Computed values

[TASK] Y5GaAl4 (P4/mmm, #123): electronic density of states near the Fermi level (within about 0.2 eV) = 0.304 states/eV per atom
[HSE06 hybrid DFT] VPd3Cu2, (101) film, ~13 Å thick ({301} of the parent tetragonal lattice), outermost Cu replaced by Ag: electronic density of states near the Fermi level (within about 0.2 eV) = 0.461 states/eV per atom
[r²SCAN+D3(BJ)] TaMoS2Se2 (P2/m, #10), sheet, number of layers: 1: electronic density of states near the Fermi level (within about 0.2 eV) = 0.456 states/eV per atom
[DFT (PBEsol)] Hf3C2 (R-3m, #166): electronic density of states near the Fermi level (within about 0.2 eV) = 0.446 states/eV per atom
[r2SCAN meta-GGA] (001) monoclinic NiCo2Se4 surface, 15.8 Å thin film: electronic density of states near the Fermi level (within about 0.2 eV) = 0.792 states/eV per atom
[DFT (PBEsol)] (110) BaYAg2 surface (P4/mmm, #123), 10.6 Å thin film: electronic density of states near the Fermi level (within about 0.2 eV) = 0.954 states/eV per atom
[HISS] (110) Y5Ru4Ni surface (P4/mmm, #123), 4.8 Å thin film (remark: doubtful): electronic density of states near the Fermi level (within about 0.2 eV) = 0.488 states/eV per atom
[rev-vdW-DF2] Hf2PdCu (P4/mmm, #123): electronic density of states near the Fermi level (within about 0.2 eV) = 0.907 states/eV per atom, mean carrier speed at the Fermi energy = 3.319 10⁵ m/s
[HSE06 hybrid DFT] NbRh2Al, (110) film, thickness ≈ 8 Å, Sn substituted for the outermost Al: electronic density of states near the Fermi level (within about 0.2 eV) = 0.556 states/eV per atom
[DFT (PBEsol)] NiCu4Al5 (P4/mmm), (110) surface, 8.3 Å film: electronic density of states near the Fermi level (within about 0.2 eV) = 0.289 states/eV per atom
[DFT (PBEsol)] ZrIrNiAl (F-43m, #216): electronic density of states near the Fermi level (within about 0.2 eV) = 0.650 states/eV per atom, mean carrier speed at the Fermi energy = 3.955 10⁵ m/s, Hill shear modulus = 40.85 GPa, VRH-averaged elastic modulus E = 114.5 GPa, elastic stiffness constant C11 = 219.7 GPa, elastic stiffness constant C12 = 182.0 GPa
[DFT (PBEsol)] (100) AuCu2In4 surface (C2/m, #12), 10.7 Å thin film (remark: doubtful): electronic density of states near the Fermi level (within about 0.2 eV) = 0.434 states/eV per atom
[r2SCAN meta-GGA] (010) CoCuInBi surface (Pmc21, #26), 5.5 Å thin film: electronic density of states near the Fermi level (within about 0.2 eV) = 0.509 states/eV per atom, maximum local spin moment = 1.298 μ_B
[mBEEF] Mg4Rh2Ag3 (P-3m1), (10-10) surface, 7.7 Å film: electronic density of states near the Fermi level (within about 0.2 eV) = 0.419 states/eV per atom
[r2SCAN meta-GGA] (11-20) CoNiCu2 surface (P3m1, #156), 5.0 Å thin film: electronic density of states near the Fermi level (within about 0.2 eV) = 0.645 states/eV per atom, spin polarization near EF = -43.34 %, maximum local spin moment = 2.082 μ_B
[PBEsol+D3(BJ)] AuSnBi2 (Pmmn): electronic density of states near the Fermi level (within about 0.2 eV) = 0.476 states/eV per atom
[optPBE-vdW] FeB2 (P63/mmc, #194): electronic density of states near the Fermi level (within about 0.2 eV) = 0.463 states/eV per atom
[r2SCAN meta-GGA] (100) CoTi2Si2 surface (P4/mbm, #127), 8.8 Å thin film: electronic density of states near the Fermi level (within about 0.2 eV) = 0.530 states/eV per atom
[r²SCAN+SOC] (010) Ba2Ir2BGe2 surface (C2/m, #12), 4.3 Å thin film (remark: doubtful): electronic density of states near the Fermi level (within about 0.2 eV) = 0.311 states/eV per atom
[DFT (PBEsol)] (100) HfRuSi surface (Pnma, #62), 6.4 Å thin film: electronic density of states near the Fermi level (within about 0.2 eV) = 0.987 states/eV per atom
[HISS] Mg2Pd5Al (Pbam), (100) surface, 13.5 Å film: electronic density of states near the Fermi level (within about 0.2 eV) = 0.240 states/eV per atom
[DFT (PBEsol)] LaIrSb (P-62m, #189): electronic density of states near the Fermi level (within about 0.2 eV) = 0.603 states/eV per atom, Hill shear modulus = 43.34 GPa, VRH-averaged elastic modulus E = 115.9 GPa, elastic stiffness constant C11 = 167.2 GPa, elastic stiffness constant C12 = 82.31 GPa, elastic stiffness constant C13 = 99.50 GPa
[HSE06 hybrid DFT] MnRuNiGa (F-43m), (110) surface, 4.1 Å film: electronic density of states near the Fermi level (within about 0.2 eV) = 0.333 states/eV per atom, maximum local spin moment = 4.211 μ_B
[r2SCAN meta-GGA] TiTe (P4/nmm, #129), sheet, 2 layers thick: electronic density of states near the Fermi level (within about 0.2 eV) = 0.750 states/eV per atom